Formula	Symmetry	System	Functional	Remark	Result
perovskite CaZrS3	Pnma	Eu on Ca's site, in the growth that favours it most	r2SCAN with HSE06 band edges	Its formation energy is below zero at every Fermi level, so either the crystal takes up this defect in bulk, or a competing phase that would limit it isn't listed	formation energy with Fermi level at valence band top (charge +1) -1.02 eV; formation energy with Fermi level at valence band top (charge 0) -0.20 eV
Ba₁₀Bi₄O₃	I4/mmm	(1 0 1) surface, terminated by a half-occupied layer of BaO, with Ba, BaO and Ba beneath	r2SCAN+rVV10	-	outer atoms move out from slab middle (Ba) 0.18 Å; outer atoms move out from slab middle (O) -0.14 Å
AgCrSe₂ (silver chromium diselenide)	R3m	(101̄4) surface, terminated by a half-occupied layer of Ag, with Se beneath, from the bulk band edges	hybrid DFT (HSE06)	-	ionization energy 5.40 eV
ScCrO₄	I4₁/amd	-	DFT (r2SCAN)	-	site moments (Cr) 0.80 μB
ordered Hf₀.₇₅Zr₀.₂₅O₂	P1	Cl_{O} defect, Wyckoff position 1a (0.34, 0.64, 0.6)	r2SCAN with HSE06 band edges	-	transition level above valence band (+1/0) 5.03 eV; transition level below conduction band (+1/0) 0.75 eV
ZrGeTe₄	Cmc2₁	Br_{Te} defect, 4a site, fractional coordinates 0, 0.22, 0.42, growth limit where the defect forms most readily	r2SCAN+rVV10 with HSE06 band edges	-	formation energy with Fermi level at valence band top (charge +1) 0.29 eV; formation energy with Fermi level at valence band top (charge 0) 1.02 eV
α-aluminum oxide	-	Mg_{Al}-V_{Al}	hybrid DFT (HSE06)	Mg_Al–v_Al(+1) can rearrange into a lower defect; the host may rearrange around Mg_Al–v_Al(+1); Mg_Al–v_Al can rearrange into a lower defect; another spin is within 0.1 eV	net spin moment (charge +1) 3 μB
Ca(N3)2	Fddd	(001) surface, ending in half a plane of N over Ca	DFT (r2SCAN)	-	surface energy 0.34 J/m2